A Ga atom (bonded to 4 O; 3.26 Å from the defect) at interstitial H (charge -1; as a hydroxyl; nearest metals Ga at 2.4 Å, Ga at 2.4 Å, Zn at 2.6 Å, Ga at 3.2 Å and Ga at 3.3 Å) in a-InGaZnO$_{4}$ (cooling rate 3 K/ps) was studied in r2SCAN (remark: not checked against measurements; a learned potential made the glass; it may ionize in a larger cell; metals trap two of the electrons, and in HSE06 such forms are almost never as stable as charge +1; without the cell's charged background, about 0.2 eV higher per unit of positive charge; with the core hole its sign may differ), where its initial-state Ga 1s binding-energy shift (relative to its element's mean in the defect-free film) equals 0.22 eV and its initial-state Ga 1s binding-energy shift (relative to the same atom without the defect) equals 0.04 eV.
Within r2SCAN, a Ga atom (neighbours O at 1.86, 1.90, 1.91 and 1.99 Å; H at 1.63 Å; nearest metal Ga at 3.00 Å; 1.63 Å from the defect) at an O vacancy with one H 2.9 Å away (charge -1; as H on metal; the missing O was bonded to 2 In and 2 Ga; the metals nearest to the vacant site are Zn at 0.9 Å, In at 2.2 Å, In at 2.4 Å, Ga at 2.6 Å and Zn at 3.4 Å) in amorphous phase of In-Ga-Zn-O with 2:3:1 cation stoichiometry (remark: not checked against measurements; a learned potential made the glass; metals trap two of the electrons, and in HSE06 such forms are almost never as stable as charge +1; without the cell's charged background, about 0.2 eV higher per unit of positive charge; with the core hole its sign may differ) is found to have an initial-state Ga 1s binding-energy shift (relative to its element's mean in the defect-free film) of -0.17 eV and an initial-state Ga 1s binding-energy shift (relative to the same atom without the defect) of 0.02 eV.